Simulation summary

[DFT-r2SCAN] GaV3N in Cmcm (remark: the magnetic order is undecided): maximum atomic magnetic moment μ_max = 0.51 μB, saturation magnetisation μ_0M_s = 0.00 T, absolute spin polarisation at the Fermi level = 0.00 %, energy by which FM order is favored over the best competing order = -4 meV per magnetic atom
[OFR2] MnFe2Co3 in P4/mmm: maximum atomic magnetic moment μ_max = 3.15 μB, saturation magnetisation μ_0M_s = 2.39 T, absolute spin polarisation at the Fermi level = 46 %, energy by which FM order is favored over the best competing order = 151 meV per magnetic atom
[DFT-r2SCAN] Nb2CrB2 in P4/mbm (remark: the magnetic order is undecided): maximum atomic magnetic moment μ_max = 0.34 μB, saturation magnetisation μ_0M_s = 0.03 T, absolute spin polarisation at the Fermi level = 35 %, energy by which FM order is favored over the best competing order = 2 meV per magnetic atom
[r2SCAN+U] MgFe2Cr3O8 in R3m: maximum atomic magnetic moment μ_max = 3.99 μB, saturation magnetisation μ_0M_s = 0.00 T, energy by which FM order is favored over the best competing order = -45 meV per magnetic atom
[DFT-r2SCAN] Ni3In2Se2 in R-3m (remark: the magnetic order is undecided): maximum atomic magnetic moment μ_max = 0.08 μB, saturation magnetisation μ_0M_s = 0.02 T, absolute spin polarisation at the Fermi level = 20 %, energy by which FM order is favored over the best competing order = 0.0 meV per magnetic atom
[DFT-r2SCAN] C15 Fe2Gd: maximum atomic magnetic moment μ_max = 7.62 μB, saturation magnetisation μ_0M_s = 0.78 T, absolute spin polarisation at the Fermi level = 60 %, energy by which FM order is favored over the best competing order = -206 meV per magnetic atom; vs lab value: saturation magnetisation = 0.51 T (MgCu2 type, 298 K)
[DFT-r2SCAN] CeRu4P12 in Im-3 (remark: the magnetic order is undecided): maximum atomic magnetic moment μ_max = 0.69 μB, saturation magnetisation μ_0M_s = 0.00 T
[DFT-HSE06] IrSc2O6 in P321: maximum atomic magnetic moment μ_max = 1.23 μB, saturation magnetisation μ_0M_s = 0.00 T, energy by which FM order is favored over the best competing order = -24 meV per magnetic atom